Calculated properties

We ran r²SCAN on B₄ScV (P6/mmm, #191) and found that its reflectance at a wavelength of 450 nm is 49 %, its reflectance at a wavelength of 550 nm is 56 %, its reflectance at a wavelength of 633 nm is 58 % and its reflectance at a wavelength of 650 nm is 58 %.

We ran r²SCAN on HfP₂Rh₂ (P3̄m1, #164) and found that its maximum ρλ over the transport axes is 14.8 ×10⁻¹⁶ Ω m².

We ran r²SCAN on CaCu₂Zn₁₀ (Fmmm, #69) and found that its reflectance at a wavelength of 450 nm is 68 %, its reflectance at a wavelength of 550 nm is 71 %, its reflectance at a wavelength of 633 nm is 73 % and its reflectance at a wavelength of 650 nm is 73 %.

We ran r²SCAN on In₄La₃Sc (P4/mmm, #123) and found that its elastic tensor component C11 is 67.2 GPa, its elastic tensor component C12 is 45.4 GPa, its elastic tensor component C13 is 48.6 GPa, its elastic tensor component C33 is 76.7 GPa, its elastic tensor component C44 is 41.5 GPa and its elastic tensor component C66 is 45.2 GPa.